Calculated properties

Ba2HfOS3 [Immm], sulfur-site phosphorus (next to 1 Hf), site fraction 1/15 by DFT (r2SCAN) → total magnetization of the cell 1 μ_B
monoclinic double perovskite Sr2ScNbO6, oxygen-site chlorine (site 2 of 3), site fraction 1/24 by hybrid DFT (HSE06) (remark: doubtful) → total magnetization of the cell 0.250 μ_B, largest local magnetic moment (spin contribution) 0.058 μ_B
CsKSiH6 [F-43m], silicon-site antimony, site fraction 1/8 by DFT (PBEsol) (remark: doubtful) → total magnetization of the cell 0.250 μ_B, largest local magnetic moment (spin contribution) 0.021 μ_B
beta-gallium sesquioxide [C2/m], gallium-site iron (6-fold site), site fraction 1/16 by PBEsol+U → total magnetization of the cell 5 μ_B, largest local magnetic moment (spin contribution) 4.186 μ_B
Al2CS [P-4m2], aluminum-site mercury, site fraction 1/16 by DFT (r2SCAN) → total magnetization of the cell 1 μ_B, largest local magnetic moment (spin contribution) 0.174 μ_B
chalcopyrite magnesium silicon arsenide [I-42d], magnesium-site vanadium, site fraction 1/10 by DFT (LDA) → total magnetization of the cell 3.001 μ_B, largest local magnetic moment (spin contribution) 2.294 μ_B
Zn2Cr3O8 [C2/m], Ga substituting for Zn, 1 in 4 by hybrid DFT (HSE06) → total magnetization of the cell 13 μ_B, largest local magnetic moment (spin contribution) 2.187 μ_B
Be2La2O5 [C2/c], neutral H interstitial, 36-atom cell by DFT (r2SCAN) → total magnetization of the cell 1 μ_B, largest local magnetic moment (spin contribution) 0.162 μ_B
Al6C3N2 [R-3m], Sn substituting for Al (next to 1 C and 3 N), 1 in 24 by HSEsol (remark: doubtful) → total magnetization of the cell 0.500 μ_B, largest local magnetic moment (spin contribution) 0.015 μ_B
Ru3Co5Si8 [R3], cobalt-site gallium (next to 7 Si), site fraction 1/10 by DFT (PBEsol) (remark: doubtful) → total magnetization of the cell 0.000 μ_B
CsCaHF2 [P4/mmm], Bi substituting for Ca, 1 in 6 by r²SCAN+rVV10 → total magnetization of the cell 1 μ_B, largest local magnetic moment (spin contribution) 0.178 μ_B
NaLiTe [P-62m], Bi substituting for Te (next to 6 Li and 3 Na), 5.56% Bi by hybrid DFT (HSE06) → total magnetization of the cell 1 μ_B, largest local magnetic moment (spin contribution) 0.313 μ_B